We ran r2SCAN+SOC on the (11-20) surface of KCuTe in P-6m2 (19.7 Å film) (remark: doubtful: it includes the strain energy of another functional's geometry) and found that its E_surf is 0.4 J/m2.